Simulation summary

- delafossite YCuO2 (R-3m): r2SCAN meta-GGA bulk modulus B$_0$ 128 GPa